When a surface O atom (bonded to 3 Al; accepting an H bond from O; 2.9 Å below the adsorbate-free surface's top heavy atom) beside intact adsorbed SiH2Cl2 on amorphous Al2O3 with 7.2 OH per nm² (coverage 0.90 per nm²) is calculated with PBEsol ΔSCF on r2SCAN+rVV10 geometries (remark: its lab check passed, but had no case like this; one small patch, and a learned potential made the glass; the surface is metastable, as it has a lower form; a bond of the surface opens), the EB(O 1s) (adsorbate-free surface E_vac = 0, calibrated to one experimental line) is 536.12 eV and the EB(O 1s) − EB(substrate O 1s) is 0.08 eV.
We ran HSE06 ΔSCF on r2SCAN+rVV10 geometries on an O atom (in CH2O; bonded to C, and to Si of the surface) of reacted HCHO (turned into CH3O2 (with OH from the slab, on Si)) on α-cristobalite SiO2(101) with 4.9 single silanols per nm² (coverage 0.61 per nm²) (remark: its lab check passed, but had no case like this; other products may be lower) and found that its EB(O 1s) (adsorbate-free surface E_vac = 0, calibrated to one experimental line) is 538.09 eV and its EB(O 1s) − EB(substrate O 1s) is 0.14 eV.
When a surface O atom (bonded to H and 2 Hf, and to Hf of the adsorbate; level with the adsorbate-free surface's top heavy atom) beside the adsorbed product of the step O-H* + Hf(NEtMe)4 → O-Hf(NEtMe)3* + HNEtMe on hydroxylated monoclinic HfO2(001), with 7.6 bridging OH per nm² (coverage 0.95 per nm²) is calculated with HSE06 ΔSCF on r2SCAN+rVV10 geometries (remark: its lab check passed, but had no case like this; the product may have lower forms), the EB(O 1s) (adsorbate-free surface E_vac = 0, calibrated to one experimental line) is 537.29 eV and the EB(O 1s) − EB(substrate O 1s) is 1.98 eV.
When an O atom (in ClMoO2; bonded to Mo, and to Ti of the surface) of the adsorbed product of the step O-H* + MoO2Cl2 → O-MoO2Cl* + HCl on (001)-oriented anatase TiO2 after surface hydroxylation (4.7 × 10¹⁴ terminal OH groups/cm²) (adsorption density 0.78 nm⁻²) is calculated with r2SCAN ΔSCF on r2SCAN+rVV10 geometries (remark: its lab check passed, but had no case like this; the real surface's full reconstruction is left out; the product may have lower forms), the EB(O 1s) (adsorbate-free surface E_vac = 0, calibrated to one experimental line) is 536.19 eV, the EB(O 1s) − EB(substrate O 1s) is 0.54 eV, the initial-state component of the O 1s binding energy shift with respect to the substrate line is 0.32 eV and the final-state relaxation term in BE(O 1s) − BE(substrate O 1s) is 0.22 eV.
When an O atom (in CO; bonded to C; one of 2 alike) of reacted Mo(CO)6 (split into C4MoO4 (on Ir) and 2 × CO (on Ir)) on Ir(111) (clean surface) (adsorption density 0.98 nm⁻²) is calculated with PBEsol ΔSCF on r2SCAN+rVV10 geometries (remark: its lab check passed, but had no case like this; other products may be lower), the BE(O 1s) relative to the Fermi edge with single-line experimental calibration is 532.08 eV.
We ran PBEsol ΔSCF on r2SCAN+rVV10 geometries on a surface O atom (bonded to 3 Ti, and to Ga of the adsorbate; level with the adsorbate-free surface's top heavy atom) beside intact adsorbed GaEt3 on TiN(111) slab capped by a complete O plane in place of the next N plane, with one O–H bond per three capping O atoms (adsorption density 1.08 nm⁻²) (remark: its lab check passed, but had no case like this; an idealized termination) and found that its BE(O 1s) relative to the Fermi edge with single-line experimental calibration is 530.66 eV.
We ran PBEsol ΔSCF on r2SCAN+rVV10 geometries on an O atom (bonded to C, and to 2 Mo of the surface) of intact adsorbed acetic acid on Mo(110) slab with a p(2×1) array of O adatoms in threefold-coordinated hollows (½ monolayer) (adsorption density 0.89 nm⁻²) and found that its BE(O 1s) relative to the Fermi edge with single-line experimental calibration is 532.96 eV.
We ran HSE06 ΔSCF on r2SCAN+rVV10 geometries on a surface O atom (bonded to Ga and In, and to Si of the adsorbate; 0.1 Å below the adsorbate-free surface's top heavy atom) beside intact adsorbed Si2Cl6 on bare a-InGaZnO4 (adsorption density 0.86 nm⁻²) (remark: its lab check passed, but had no case like this; one small patch, and a learned potential made the glass; at best metastable, as a reacted form is lower) and found that its EB(O 1s) (adsorbate-free surface E_vac = 0, calibrated to one experimental line) is 537.75 eV and its EB(O 1s) − EB(substrate O 1s) is 1.71 eV.
We ran PBEsol ΔSCF on r2SCAN+rVV10 geometries on an O atom (bonded to H and C, and to Zr of the surface; donating an H bond to O) of intact adsorbed hexafluoroacetylacetone (enol) on hydroxylated monoclinic ZrO2(-111) surface (4.5 bridging OH/nm²) (adsorption density 0.75 nm⁻²) (remark: its lab check passed, but had no case like this; at best metastable, as a reacted form is lower; a bond of the surface opens) and found that its EB(O 1s) (adsorbate-free surface E_vac = 0, calibrated to one experimental line) is 538.04 eV and its EB(O 1s) − EB(substrate O 1s) is 3.21 eV.
When a surface O atom (bonded to H and Si, and to Al of the adsorbate; 0.1 Å above the adsorbate-free surface's top heavy atom) beside reacted AlMe3 (split into C2H7AlO (with OH from the slab, on O) and CH3 (on Si)) on (OH + H)/Si(100)-(2×1) (one pair per dimer, all OH on one side of the row) (adsorption density 0.85 nm⁻²) is calculated with r2SCAN ΔSCF on r2SCAN+rVV10 geometries (remark: its lab check passed, but had no case like this; other products may be lower), the EB(O 1s) (adsorbate-free surface E_vac = 0, calibrated to one experimental line) is 538.04 eV.
When an O atom (bonded to H and C, and to Al of the surface; donating an H bond to O) of intact adsorbed acetylacetone (enol) on Al(111) (clean surface) (adsorption density 0.91 nm⁻²) is calculated with r2SCAN ΔSCF on r2SCAN+rVV10 geometries (remark: its lab check passed, but had no case like this), the BE(O 1s) relative to the Fermi edge with single-line experimental calibration is 532.99 eV.
When an O atom (bonded to C; one of 2 alike) of gaseous dicarbonyl(cyclopentadienyl)(ethyl)ruthenium (RuCpEt(CO)2) (isolated molecule) is calculated with PBEsol ΔSCF on r2SCAN+rVV10 geometries (remark: its lab check passed, but lacked some of these elements), the EB(O 1s) (E_vac = 0, calibrated to one experimental line) is 538.80 eV and the O 1s core-level shift with respect to O bound to 2 H atoms in gaseous H2O is -1.10 eV.
When an O atom (in C5H7O2; bonded to C, and to Ga of the surface; one of 2 alike) of reacted acetylacetone (enol) (split into C5H7O2 (on Ga) and H (on O)) on beta-Ga2O3 (010) (clean surface) (adsorption density 0.73 nm⁻²) is calculated with r2SCAN ΔSCF on r2SCAN+rVV10 geometries (remark: its lab check passed, but had no case like this; the surface is metastable, as it has a lower form; other products may be lower), the EB(O 1s) (adsorbate-free surface E_vac = 0, calibrated to one experimental line) is 538.30 eV, the EB(O 1s) − EB(substrate O 1s) is 1.95 eV, the initial-state component of the O 1s binding energy shift with respect to the substrate line is 1.44 eV and the final-state relaxation term in BE(O 1s) − BE(substrate O 1s) is 0.51 eV.
We ran RPBE ΔSCF on r2SCAN+rVV10 geometries on an O atom (bonded to C and Si, and to Ru of the surface) of intact adsorbed SiMe3(OEt) on Ru(0001) (clean surface) (adsorption density 0.99 nm⁻²) (remark: its lab check passed, but had no case like this; at best metastable, as a reacted form is lower) and found that its BE(O 1s) relative to the Fermi edge with single-line experimental calibration is 532.34 eV.
We ran r2SCAN ΔSCF on r2SCAN+rVV10 geometries on an O atom (in C2H4O; bonded to C, and to Si of the surface; accepting an H bond from N) of reacted MeCHO (turned into C2H6NO (with NH2 from the slab, on Si)) on β-Si3N4(0001) (6.0 NH2/nm², 6.0 NH/nm²) (adsorption density 0.67 nm⁻²) (remark: its lab check passed, but had no case like this; other products may be lower) and found that its EB(O 1s) (adsorbate-free surface E_vac = 0, calibrated to one experimental line) is 535.35 eV.
We ran PBEsol ΔSCF on r2SCAN+rVV10 geometries on an O atom (in ClMoO2; bonded to Mo, and to Al of the surface) of reacted MoO2Cl2 (split into ClMoO2 (on Al and N) and Cl (on Al)) on clean (10-10)-oriented AlN surface (adsorption density 1.08 nm⁻²) (remark: its lab check passed, but had no case like this; other products may be lower) and found that its EB(O 1s) (adsorbate-free surface E_vac = 0, calibrated to one experimental line) is 535.34 eV.
We ran PBEsol ΔSCF on r2SCAN+rVV10 geometries on an O atom (bonded to C) of intact adsorbed CO on Rh(111) (clean surface) (adsorption density 1.01 nm⁻²) and found that its BE(O 1s) relative to the Fermi edge with single-line experimental calibration is 530.41 eV.